VCo₃ (Pm3̄m), Rh substituting for Co, 1 out of 24; DFT-LDA (remark: doubtful: it includes the strain energy of another functional's geometry); substitution energy: 0.1 eV
CaGe2O5 (Pbam), V substituting for Ge (6-fold site), 1 in 8; PBEsol+SOC; total magnetic moment per cell: 1 μ_B; largest local magnetic moment (spin contribution): 0.943 μ_B; largest orbital moment magnitude on any atom: 0.030 μ_B
Fe₁₀CoPd (C2/m); MACE-MPA-0 (machine-learned potential); polycrystalline shear modulus in the Voigt-Reuss-Hill approximation: 86.63 GPa; Young's modulus E in the Hill approximation: 226.1 GPa; highest phonon frequency at q = 0 for the cell used in the calculation: 282.8 cm-1; E_mix (ref. Fe₅Co and Fe₅Pd, both Cmmm): 15.06 meV atom⁻¹; VRH Poisson's ratio: 0.305; polycrystalline longitudinal sound velocity: 6.134 km/s
B1 NbC; PBEsol+SOC; density of states N(E) averaged over approximately EF ± 0.4 eV: 0.362 states/eV per atom
Bi₂Sb₂S₃Se₃ (Pmc2₁), 2D sheet, 1L; rev-vdW-DF2 (remark: doubtful: it includes the strain energy of another functional's geometry); formation enthalpy: -0.2 eV/atom
Mo₅CuAl₂ (P4̄m2); HSEsol; density of states N(E) averaged over approximately EF ± 0.4 eV: 0.432 states/eV per atom
KLaSn₂O₆ (I4̄2m); MACE-MPA-0 (machine-learned potential); formation enthalpy: -2.2 eV/atom
Zr3RhCu2Al3 (P-62m), Ga substituting for Al, 16.7% Ga; DFT-LDA; density of states N(E) averaged over approximately EF ± 0.4 eV: 0.783 states/eV per atom